Calculated properties

| Crystal | Symmetry | Functional | Result |
|---|---|---|---|
| Tm2Ni3B6 | Cmmm | r²SCAN | Im ε_inter at ħω = 0.5 eV 45; Im ε_inter at ħω = 0.75 eV 36; Im ε_inter at ħω = 1 eV 33; Im ε_inter at ħω = 1.25 eV 35; Im ε_inter at ħω = 1.5 eV 30; Im ε_inter at ħω = 2 eV 18 |
| Nb4ZnGe | P4/mcc | r²SCAN | Im ε_inter at ħω = 3 eV 16; Im ε_inter at ħω = 5 eV 10 |
| Li4LaCu3F12 | Im-3 | r2SCAN+U | Im ε_inter at ħω = 3 eV 0.05; Im ε_inter at ħω = 5 eV 0.63 |
| ZrMoP | P-62m | r²SCAN | Im ε_inter at ħω = 3 eV 26; Im ε_inter at ħω = 5 eV 9.0 |
| MnP-type rhodium silicide | - | r²SCAN | Im ε_inter at ħω = 3 eV 19; Im ε_inter at ħω = 5 eV 11 |
| Mg3Rh3Ga2 | Immm | r²SCAN | Im ε_inter at ħω = 0.5 eV 60; Im ε_inter at ħω = 0.75 eV 45; Im ε_inter at ħω = 1 eV 31; Im ε_inter at ħω = 1.25 eV 27; Im ε_inter at ħω = 1.5 eV 25; Im ε_inter at ħω = 2 eV 18 |
| In2TaNb2S6 | R32 | r2SCAN+rVV10 | Im ε_inter at ħω = 0.5 eV 2.3; Im ε_inter at ħω = 0.75 eV 3.7; Im ε_inter at ħω = 1 eV 5.0; Im ε_inter at ħω = 1.25 eV 2.1; Im ε_inter at ħω = 1.5 eV 4.9; Im ε_inter at ħω = 2 eV 8.3 |
| ScHfCo2Al4 | Amm2 | r²SCAN | Im ε_inter at ħω = 3 eV 11; Im ε_inter at ħω = 5 eV 9.4 |
| CaLaPd5As2 | P4/mmm | r²SCAN | Im ε_inter at ħω = 0.5 eV 57; Im ε_inter at ħω = 0.75 eV 37; Im ε_inter at ħω = 1 eV 33; Im ε_inter at ħω = 1.25 eV 34; Im ε_inter at ħω = 1.5 eV 22; Im ε_inter at ħω = 2 eV 16 |
| Ni2PtZn | I-4m2 | r²SCAN | Im ε_inter at ħω = 3 eV 10; Im ε_inter at ħω = 5 eV 5.6 |
| SrCaIr2N2 | P-4m2 | r²SCAN | Im ε_inter at ħω = 3 eV 8.2; Im ε_inter at ħω = 5 eV 3.6 |
| Sr2YS3 | P-3m1 | r²SCAN | Im ε_inter at ħω = 3 eV 0.34; Im ε_inter at ħω = 5 eV 3.8 |
| MgPt5Sb | P4/mmm | r²SCAN | Im ε_inter at ħω = 3 eV 12; Im ε_inter at ħω = 5 eV 5.6 |
| Pt (platinum) | I4/mmm | r²SCAN | Im ε_inter at ħω = 0.5 eV 55; Im ε_inter at ħω = 0.75 eV 44; Im ε_inter at ħω = 1 eV 33; Im ε_inter at ħω = 1.25 eV 26; Im ε_inter at ħω = 1.5 eV 22; Im ε_inter at ħω = 2 eV 15 |
| Sr2PdAl3 | R-3m | r²SCAN | Im ε_inter at ħω = 3 eV 6.0; Im ε_inter at ħω = 5 eV 6.4 |
| LaPdPt3B | P6/mmm | r²SCAN | Im ε_inter at ħω = 3 eV 14; Im ε_inter at ħω = 5 eV 7.0 |
| Y3Mg3CuZn2 | P-62m | r²SCAN | Im ε_inter at ħω = 0.5 eV 70; Im ε_inter at ħω = 0.75 eV 38; Im ε_inter at ħω = 1 eV 28; Im ε_inter at ħω = 1.25 eV 26; Im ε_inter at ħω = 1.5 eV 25; Im ε_inter at ħω = 2 eV 16 |
| La4Pt3Ag | Pmm2 | r²SCAN | Im ε_inter at ħω = 3 eV 12; Im ε_inter at ħω = 5 eV 7.6 |
| Ca2NiPtZn | Imm2 | r²SCAN | Im ε_inter at ħω = 0.5 eV 34; Im ε_inter at ħω = 0.75 eV 30; Im ε_inter at ħω = 1 eV 18; Im ε_inter at ħω = 1.25 eV 19; Im ε_inter at ħω = 1.5 eV 17; Im ε_inter at ħω = 2 eV 12 |
| Mg7Rh | R-3m | r²SCAN | Im ε_inter at ħω = 0.5 eV 59; Im ε_inter at ħω = 0.75 eV 36; Im ε_inter at ħω = 1 eV 33; Im ε_inter at ħω = 1.25 eV 35; Im ε_inter at ħω = 1.5 eV 29; Im ε_inter at ħω = 2 eV 19 |
| TaGa2Al | I-4m2 | r²SCAN | Im ε_inter at ħω = 0.5 eV 4.8; Im ε_inter at ħω = 0.75 eV 8.8; Im ε_inter at ħω = 1 eV 14; Im ε_inter at ħω = 1.25 eV 13; Im ε_inter at ħω = 1.5 eV 13; Im ε_inter at ħω = 2 eV 25 |
| KRh2SbAs | I4mm | r²SCAN | Im ε_inter at ħω = 3 eV 8.5; Im ε_inter at ħω = 5 eV 5.3 |
| HoZn | Pm-3m | r²SCAN | Im ε_inter at ħω = 3 eV 14; Im ε_inter at ħω = 5 eV 5.5 |
| PtAlSe4 | P2/m | r2SCAN+rVV10 | Im ε_inter at ħω = 0.5 eV 4.9; Im ε_inter at ħω = 0.75 eV 5.6; Im ε_inter at ħω = 1 eV 5.5; Im ε_inter at ħω = 1.25 eV 9.0; Im ε_inter at ħω = 1.5 eV 9.0; Im ε_inter at ħω = 2 eV 7.9 |